First-principles data

tetragonal Al1 Cu1 Mg2 S4 (space group I-42m) / DFT (r2SCAN) / atomic volume 20.4 Å^3/atom